Simulation summary

At the GLLB-SC level, Li4Sr4Bi3Sb (I4mm, No. 107) (+1.5% [100] uniaxial strain, lateral dimensions fixed) shows a directionally averaged hole effective mass (harmonic mean) of 0.246 m₀.

At the DFT-PBEsol level, KBa2O6I (R-3) (+0.8% uniaxial strain along [11-20]) (remark: doubtful: the cells may differ in a second way, such as a distortion that only some of them made, so their differences needn't come from the stated change) shows a directionally averaged hole effective mass (harmonic mean) of 2.017 m₀, a strain energy of -0.116 meV/atom and a σ_uniaxial (tensile > 0) of 0.257 GPa.

According to DFT-r2SCAN, SrAsH (R3m, No. 160) has a directionally averaged hole effective mass (harmonic mean) of 0.291 m₀ and a median optical excitation energy of 4.620 eV.

At the GLLB-SC level, 4H-SiC (P63mc) shows a directionally averaged hole effective mass (harmonic mean) of 0.609 m₀. Measurements on it find a hole mass of 1 m_e (4H, 300 K).

According to r2SCAN+D3(BJ), GeH3Cl (Cmc21, No. 36) (-2% biaxial strain parallel to (001)) (remark: doubtful) has a directionally averaged hole effective mass (harmonic mean) of 1.444 m₀.

At the DFT-PBEsol level, Sr3Sb2O8 (R-3m, No. 166) (-2% biaxial strain parallel to (0001)) (remark: doubtful) shows a directionally averaged hole effective mass (harmonic mean) of 1.993 m₀.

At the DFT-r2SCAN level, BiAsSe3 (P21/m) shows a directionally averaged hole effective mass (harmonic mean) of 0.445 m₀.

At the DFT-r2SCAN level, TlAsP2S6 (P21) shows a directionally averaged hole effective mass (harmonic mean) of 2.121 m₀.

According to DFT (LDA), SnP2O6F2 (P-3, No. 147) (remark: doubtful) has a directionally averaged hole effective mass (harmonic mean) of 3.735 m₀.

At the mTASK level, InAsS3Se (P1, No. 1) shows a directionally averaged hole effective mass (harmonic mean) of 1.094 m₀.

At the rMS-RPBEl level, BiSe2 (C2/m, No. 12) shows a directionally averaged hole effective mass (harmonic mean) of 0.234 m₀.

According to DFT-r2SCAN, Pb2TiSiO6 (P4/mmm, No. 123) has a directionally averaged hole effective mass (harmonic mean) of 0.422 m₀.

According to DFT (LDA), CdMnSe2 (Cm, No. 8) (remark: doubtful) has a directionally averaged hole effective mass (harmonic mean) of 0.672 m₀.

According to HLE17, CdHfO3 (R-3, No. 148) (cell parameters taken from CaHfO3) (remark: doubtful) has a directionally averaged hole effective mass (harmonic mean) of 2.156 m₀.

According to DFT-PBEsol, RbLiCuAs (P21/m) (+1% biaxial strain in the (001) plane) has a directionally averaged hole effective mass (harmonic mean) of 0.275 m₀, a strain energy of 0.723 meV/atom and a mean in-plane stress (negative in compression) of 0.473 GPa.

According to TASK, HfSn2S4Se2 (P-3m1, No. 164) has a directionally averaged hole effective mass (harmonic mean) of 0.561 m₀ and a median optical excitation energy of 6.257 eV.